DFT results

At the PBE level, TlGeI3 (P2_1/m) shows a mean bond length between the Tl site and its 7 nearest neighbours of 3.686 Å.